compound  symmetry  case  functional  result
AgCuHgSnTe4  I-4  interstitial Co  the study of a defect (r2SCAN, against HSE06's band edges)  defect's formation energy in mid-gap, under the growth that favours it 1.34 eV; interstitial's formation energy in mid-gap, from its element 1.25 eV
Ca₄As₃  Pbam  Hᵢ defect  the study of a defect (r2SCAN+rVV10, against HSE06's band edges, with one trapped carrier's self-interaction removed)  defect's formation energy in mid-gap, under the growth that favours it 0.86 eV